formula & space group & method & Voigt–Reuss–Hill shear modulus [GPa] & isotropic Young's modulus in the Voigt–Reuss–Hill (VRH) scheme [GPa] & C$_{11}$ [GPa] & C$_{12}$ [GPa] & C$_{13}$ [GPa] & C$_{33}$ [GPa] \\
\hline
Sn2Si3GeC4 & P3m1 & SevenNet-0 (machine-learned potential) & 30.53 & 83.32 & 204.3 & 80.07 & 57.36 & 144.3 \\
SnBiSbTe4 & R3m & DFT-LDA & 26.68 & 65.96 & 85.00 & 20.79 & 29.00 & 53.18 \\